{"compound": "Ga4N3P", "space_group": "Pm", "system": "C substituting for N (site 3 of 3), 1 in 12", "method": "vdW-DF2", "remark": "doubtful", "net spin moment of the cell [μB]": 0.259, "largest spin moment on one atom [μB]": 0.031}
{"compound": "SrLa2SnO6", "space_group": "R3, no. 146", "system": "Ce_La (site 2 of 2), 1 in every 8 substituted", "method": "PBEsol", "net spin moment of the cell [μB]": 0.939, "largest spin moment on one atom [μB]": 0.849}
{"compound": "scandium vanadate (ScVO4)", "space_group": "P2/c, no. 13", "system": "neutral vanadium-on-scandium antisite, cell size N_atoms = 48", "method": "BLYP", "net spin moment of the cell [μB]": 2, "largest spin moment on one atom [μB]": 1.575}
{"compound": "tantala (Ta2O5)", "space_group": "Pmmn, no. 59", "system": "Si_O (site 1 of 3), doped with 10% silicon", "method": "HSE06", "remark": "doubtful", "net spin moment of the cell [μB]": 0.375, "largest spin moment on one atom [μB]": 0.097}
{"compound": "Ba4NiO6", "space_group": "R-3c, no. 167", "system": "neutral v_O, cell size N_atoms = 44", "method": "r2SCAN", "net spin moment of the cell [μB]": 2, "largest spin moment on one atom [μB]": 0.793}
{"compound": "fergusonite yttrium niobate", "space_group": "C2/c, no. 15", "system": "Hf_Y, 1 in every 8 substituted", "method": "r2SCAN", "net spin moment of the cell [μB]": 1, "largest spin moment on one atom [μB]": 0.211}
{"compound": "alpha-MoO3", "space_group": "Pnma", "system": "Ge substituting for Mo, 12.5% Ge", "method": "r²SCAN+rVV10", "net spin moment of the cell [μB]": 2, "largest spin moment on one atom [μB]": 0.844}
{"compound": "delafossite LaCuO2", "space_group": "R-3m, no. 166", "system": "Pd_Cu, 1 in every 8 substituted", "method": "optPBE-vdW", "net spin moment of the cell [μB]": 1, "largest spin moment on one atom [μB]": 0.518}
{"compound": "Cs2RhF4Cl2", "space_group": "I4/mmm, no. 139", "system": "neutral v_Cs, cell size N_atoms = 36", "method": "r2SCAN", "net spin moment of the cell [μB]": 5, "largest spin moment on one atom [μB]": 0.760}
{"compound": "CaCr2Se4", "space_group": "P2/m, no. 10", "system": "S_Se (4-fold site), 1 in every 16 substituted", "method": "r2SCAN", "net spin moment of the cell [μB]": 24, "largest spin moment on one atom [μB]": 3.089}
{"compound": "Na2CaGeBr6", "space_group": "R3, no. 146", "system": "Te_Br (site 1 of 2), 1 in every 18 substituted", "method": "r²SCAN+D3(BJ)", "net spin moment of the cell [μB]": 1, "largest spin moment on one atom [μB]": 0.528}
{"compound": "BeCu2SiS4", "space_group": "I-42m", "system": "Pb substituting for Cu, 1 in 10", "method": "r²SCAN+rVV10", "remark": "doubtful", "net spin moment of the cell [μB]": 0.407, "largest spin moment on one atom [μB]": 0.047}